Calculated properties

A C vacancy (charge -2; 3.8 Å into the 4H-SiC from the interface at the Si face (0001) of 4H-SiC; nearest its centre are Si at 1.2 Å, Si at 1.9 Å and Si at 1.9 Å) in a stack of SiO2 on the polar faces of 4H-SiC was studied in PBEsol on HSE06 geometries (remark: atoms' shifts narrowly missed their lab check; one small model of the interface), where its defect-induced C 1s XPS binding energy shift in the initial-state approximation, averaged over the 2 atoms forming the higher-valued of 2 sets located 3.1 Å from the center of the defect equals -0.66 eV, its mean defect-induced chemical shift of the carbon 1s binding energy (initial state, 3 atoms at 3.2 Å from the defect centre) equals -0.94 eV, its initial-state C 1s BE shift due to the defect for the atom with the lower of 2 distinct values 3.3 Å from its center equals -1.02 eV, its defect-induced initial-state C 1s binding-energy shift for one atom 3.3 Å from the defect center (higher-valued of 2 site types at that distance) equals -0.96 eV and its defect-induced initial-state Si 2p core-level shift for one atom 3.5 Å from the defect center equals -0.65 eV.